Simulation summary

ordered Hg0.2Zn0.8Se0.6Te0.4 (11-20) (R3m, No. 160), 6.2 Å film / DFT-LDA / electron affinity 3.90 eV
Mo3SSe3Te2, sheet / HSE06@PBE (remark: doubtful) / electron affinity 3.23 eV
LiBeBO3 (P-1), (010) surface, 4.0 Å film / GGA-PBE / electron affinity 1.06 eV
GaN, (110) film, about 8 Å thick / WC / electron affinity 4.36 eV
chlorargyrite (AgCl), (001) slab, 11.2 Å film / GGA-PBEsol / electron affinity 4.42 eV; vs measured: AgCl (Fm-3m): electron affinity = 3 eV
Hf3S4Se2, neutral antisite Se on the S sublattice (site 2 of 4) in a sheet, 27-atom cell / HSE (remark: doubtful) / electron affinity 4.73 eV
InGaBAs3 (P3m1), (11-20) surface, 3.9 Å film / GGA-PBE / electron affinity 3.77 eV
ordered Cd0.5Hg0.5Te (11-20) (R3m, No. 160), 4.6 Å film / LAK / electron affinity 3.41 eV
PdS2, sheet / r²SCAN / electron affinity 4.35 eV
α-SnO, sheet, 3 layers / revPBE+D3(BJ) / electron affinity 3.70 eV; vs measured: SnO (P4/nmm): electron affinity = 3.8 eV (printed film about 4 nm thick, UPS)
YBiO2Cl2, sheet / GGA-PBE / electron affinity 3.25 eV
BCT-ZnO (100), 5.5 Å film / HSE06@PBE / electron affinity 3.73 eV; vs measured: ZnO (P63mc): electron affinity = 4.3 eV (quoted as conduction band energy)
HfZr2Se6 (P-31m), sheet, 1 layer / PBE+D3(BJ) / electron affinity 5.09 eV
ordered In0.5Al0.5As0.5P0.5 (11-20) (P3m1, No. 156), 4.1 Å film / r²SCAN / electron affinity 3.56 eV
PbSnSTe (11-20) (R3m, No. 160), 8.6 Å film / r2SCAN+rVV10 / electron affinity 3.63 eV
WSeTe, neutral Te-on-Se antisite in a sheet, 36-atom cell / GGA-PBEsol (remark: doubtful) / electron affinity 3.90 eV
BaLaGaO4 (I4mm), (100) surface, 6.0 Å film / optB88-vdW / electron affinity 2.88 eV
ordered Sc2Se1.5Te1.5, neutral antisite Se on the Te sublattice (3-fold site) in a sheet, 20-atom cell / HSE / electron affinity 4.50 eV
3R-WS2 (R3m, No. 160), sheet, 4 layers / r2SCAN+rVV10 (remark: doubtful) / electron affinity 3.95 eV
GeTe, sheet / r²SCAN / electron affinity 3.40 eV
Mg2ZnCl6 (C2/m, No. 12), sheet, 2 layers / PBE+D3 / electron affinity 3.17 eV
In5N4As (Imm2), (100) surface, 5.5 Å film / AM05 / electron affinity 4.26 eV
PbSi2C3 (Imm2), (100) surface, 6.5 Å film / PW91 / electron affinity 4.68 eV
In3P2As (11-20) (P3m1, No. 156), 6.4 Å film / DFT-LDA / electron affinity 4.70 eV
Ta2Mo2O11 (R-3m, No. 166), sheet, 1 layer / GGA-PBE / electron affinity 6.06 eV
SiO2 (100) (I41/amd, No. 141), 7.1 Å film / GGA-PBE / electron affinity 2.92 eV; vs measured: SiO2 (phase not stated): electron affinity = 0.9 eV
SnGeO4 (Cmmm), (100) surface, 6.5 Å film / PBE0@PBE / electron affinity 6.67 eV
Al6As5P (Cm), (010) surface, 12.1 Å film / PBE+D3 / electron affinity 4.31 eV
ordered Mg0.5Zn0.5O (11-20) (P3m1, No. 156), 9.8 Å film / HSE / electron affinity 3.14 eV
Hf2SnS6, sheet / r²SCAN / electron affinity 5.46 eV
ScGaO3 (001) (C2/m, No. 12), 11.7 Å film / DFT-LDA / electron affinity 4.66 eV
chalcopyrite GaP0.5As0.5 (110), 17.7 Å film / PBE+D3(BJ) / electron affinity 4.03 eV